Calculated properties

Q: What does RPBE against the same structure give for TiNiSi (titanium nickel silicide) in F-43m (compare: structure)?
A: The DFT-RPBE total energy minus that of the lower structure reported for this attempt is 84 meV/atom.

Q: What does RPBE against the same structure give for c-zirconium(IV) nitride (compare: structure)?
A: The DFT-RPBE total energy minus that of the lower structure reported for this attempt is 74 meV/atom.

Task: estimate the RPBE against the same structure result for sodium chromate in Fd-3m (compare: structure).
Answer: DFT-RPBE total energy minus that of the lower structure reported for this attempt 65 meV/atom

Q: What does RPBE against the same structure give for HfIrSi (hafnium iridium silicide) in P-62m (compare: structure)?
A: The DFT-RPBE total energy minus that of the lower structure reported for this attempt is 32 meV/atom.

Q: What does RPBE against the same structure give for cesium chromate in C2/m (compare: structure)?
A: The DFT-RPBE total energy minus that of the lower structure reported for this attempt is 3 meV/atom.

Task: estimate the RPBE against the same structure result for BeCN2 in I-4m2 (compare: structure).
Answer: DFT-RPBE total energy minus that of the lower structure reported for this attempt 16 meV/atom